We ran PET-OMat-S (machine-learned potential) on a neutral B-on-Ni antisite in HfNi2B2 (I4/mmm) (25-atom cell, from the pure elements) and found that its defect formation energy is 1.15 eV.